- a-C:H with 36 at.% H (modeled as C96H54), one triplet O2 molecule: transition-state theory on rev-vdW-DF2 on r2SCAN+rVV10 geometries (remark: not checked against measurements; the glass is a bond-switching model; the search can miss sites where the gas takes an electron or reacts; uncertain by an order of magnitude or more; a real film may be far more permeable; in some cells a lower path may be missing, or another electronic state may be lower, or the top is approximate, as no saddle converged) log10 permeability in mol/(m s Pa) at 200 °C (dilute-gas limit, median of 5 cells) -29.1, log10 permeability in mol/(m s Pa) at 400 °C (dilute-gas limit, median of 5 cells) -24.9
- hydrogenated a-SiCN containing 21 atom % H (Si46N32C26H28 supercell), one HF molecule, passing through a ring of 9 Si, 4 C and 5 N at one cell's bottleneck, centered 1.35 Å from the nearest atom of the glass before gas insertion, closest approach H to H 1.80 Å: transition-state theory on r2SCAN+rVV10 (remark: not checked against measurements; the glass is a bond-switching model; for the intact gas, which may also react with the glass; uncertain by an order of magnitude or more; a real film may be far more permeable) common logarithm of that cell's permeation coefficient in mol/(m s Pa) for a dilute gas at 200 °C -25.1, common logarithm of that cell's permeation coefficient in mol/(m s Pa) for a dilute gas at 400 °C -22.2